Calculated properties

crystal, space group, system, functional, theoretical band gap [eV]
GaInNAs, "R3m, #160", at 2 GPa, optB88-vdW, 0.00